{"formula": "Y4CuTe4", "sg": "Pnma", "xc": "DFT-r2SCAN", "ΔE_f [eV atom⁻¹]": -1.23}
{"formula": "Al2S3 (aluminium sulfide)", "sg": "Imm2", "xc": "DFT-r2SCAN", "average volume per atom [A^3/atom]": 21.9}
{"formula": "CaGa2N2(20-21) slab", "sg": "P6_3/mmc", "xc": "DFT-r2SCAN", "remark": "may be polar", "specific surface energy [J/m^2]": 1.41}
{"formula": "Al2InSb3", "sg": "Imm2", "case": "carriers: electrons", "xc": "a model fitted to full electron-phonon transport (PBEsol, on bands fitted to HSE06's, with spin-orbit coupling)", "peak n-type power factor (PF) [μW/(cm K²)]": 66}
{"formula": "AlLuO6Te", "sg": "P312", "xc": "DFT-HSE06", "calculated minimum direct band gap [eV]": 5.52}
{"formula": "GaNO2Zn2", "sg": "Cmc2_1", "xc": "DFT-r2SCAN", "phonon thermal conductivity κ_ph in the direction where it is highest, from the Boltzmann equation with r2SCAN at 300 K [W/(m K)]": 40.19, "increase in κ_L from natural abundance to isotopically pure at 300 K in r2SCAN [%]": 5.7}
{"formula": "K5AlO4", "sg": "Pbca", "xc": "a learned potential, on a structure that the potential relaxed and DFT didn't", "volume of the MLFF-optimized structure without DFT optimization [A^3/atom]": 18.15, "formation energy from a machine-learning potential on its own relaxed structure without DFT relaxation [eV atom⁻¹]": -1.906, "ΔE_MLIP vs. competing phases (MLIP-relaxed, not DFT-relaxed) [meV per atom]": 51}
{"formula": "AlSSi", "sg": "R-3m", "case": "orbitals: Al S Si", "xc": "r2SCAN+D4", "Si p contribution to the monolayer valence band maximum [%]": 95, "monolayer CBM Al(s) fraction [%]": 2, "Al p-orbital character of the CBM in the freestanding monolayer [%]": 53, "monolayer CBM S(s) fraction [%]": 7, "S p-orbital character of the CBM in the freestanding monolayer [%]": 9, "monolayer CBM Si(s) fraction [%]": 11}